Computed values

Task: estimate the r²SCAN+rVV10 result for C17H13NO (space group P-1).
Answer: field gradient Vzz (O) -12.5 ×10²¹ V/m², field gradient's asymmetry (O) 0.80, quadrupole coupling size (O) 7.75 MHz, highest NQR line (O) 2.12 MHz, field gradient Vzz (N) -3.88 ×10²¹ V/m² and field gradient's asymmetry (N) 0.83

Q: What does r²SCAN + spin-orbit coupling give for monoclinic HfTiRh<sub>2</sub>Sb<sub>2</sub> (space group Pm)?
A: The valence split off energy is 0.10 eV, the valence spin splitting is 0.00 meV and the conduction spin splitting is 0.00 meV.

Q: What does r²SCAN give for orthorhombic ZnInSnS<sub>4</sub> (space group Imma)?
A: The energy of formation is -0.6 eV per atom.

Q: What does r²SCAN+rVV10 give for cubic BaIr<sub>4</sub>Bi<sub>12</sub> (space group Im-3)?
A: The electrons per atom (filled shells, Ba 5p) is 6.0, the band centre from the Fermi level (filled shells, Ba 5p) is -14.68 eV, the electrons per atom (filled shells, Ir 5d) is 8.2, the band centre from the Fermi level (filled shells, Ir 5d) is -3.09 eV, the electrons per atom (filled shells, Bi 6s) is 1.8 and the band centre from the Fermi level (filled shells, Bi 6s) is -11.48 eV.

Task: estimate the r²SCAN result for Ca2Rh2Sn (space group Immm).
Answer: electrons per atom (filled shells, Rh 4d) 8.7, band centre from the Fermi level (filled shells, Rh 4d) -2.05 eV, electrons per atom (filled shells, Sn 5s) 1.6, band centre from the Fermi level (filled shells, Sn 5s) -7.85 eV, electrons per atom (filled shells, Sn 5p) 3.0 and band centre from the Fermi level (filled shells, Sn 5p) -3.14 eV

Task: estimate the r²SCAN+rVV10 result for trigonal AuInTe (space group P3m1).
Answer: states at Fermi level with spin-orbit coupling 0.36 per eV per atom

Q: What does r²SCAN give for Pt9ZnSn2 (space group P4/mmm)?
A: The colour CIELAB (L*) is 85, the colour CIELAB (a*) is -5, the colour CIELAB (b*) is 5 and the colour CIELAB (C*) is 7.

Task: estimate the HSE result for monoclinic CuNb(PO<sub>4</sub>)<sub>2</sub> (space group P2<sub>1</sub>/m).
Answer: theoretical least direct gap 1.30 eV and theoretical band gap with spin-orbit coupling 1.18 eV

Task: estimate the r²SCAN result for orthorhombic TaMoNi<sub>6</sub> (space group Pmm2).
Answer: nearest neighbours (Ni–Ni) 2.46 Å, nearest neighbours (Mo–Ni) 2.51 Å and nearest neighbours (Ta–Ni) 2.51 Å

Q: What does r²SCAN give for orthorhombic TlWAsO<sub>6</sub> (space group Ima2)?
A: The quadrupole coupling size (As) is 22.7 MHz and the highest NQR line (As) is 11.5 MHz.

Task: estimate the r²SCAN+rVV10 shifted to the HSE06 gap result for monoclinic Cu<sub>3</sub>Ga<sub>3</sub>Te<sub>4</sub>Se<sub>2</sub> (space group Cc).
Answer: refractive index at 589 nm (at 17° from a) 3.71, refractive index at 589 nm (along b) 3.78 and refractive index at 589 nm (at 16° from c) 3.83

Q: What does r²SCAN give for orthorhombic ZrV<sub>2</sub>B<sub>4</sub> (space group Immm)?
A: The plasma frequency is 3.10 eV, the rms Fermi velocity is 4.39 ×10⁵ m/s, the resistivity times mean free path is 24.0 ×10⁻¹⁶ Ω m², the lowest plasma frequency is 2.88 eV, the highest plasma frequency is 3.41 eV and the resistivity times mean free path along best axis is 19.4 ×10⁻¹⁶ Ω m².

Task: estimate the r²SCAN + spin-orbit coupling result for triclinic C<sub>14</sub>H<sub>10</sub>O<sub>2</sub>N<sub>4</sub> (space group P-1).
Answer: r2SCAN gap with the coupling 3.07 eV

Q: What does r²SCAN+U give for triclinic Li<sub>4</sub>FeVTe<sub>2</sub>O<sub>12</sub> (space group P1)?
A: The theoretical band gap with spin-orbit coupling is 1.73 eV.

Task: estimate the r²SCAN result for trigonal Ca<sub>5</sub>Ta<sub>4</sub>O<sub>15</sub> (space group P-3c1).
Answer: hydrostatic bulk modulus 154 GPa

Task: estimate the r²SCAN+rVV10 shifted to the HSE06 gap result for tetragonal Li<sub>2</sub>HgSiTe<sub>4</sub> (space group I-42m).
Answer: refractive index at 589 nm (across c) 3.40 and refractive index at 589 nm (along c) 3.06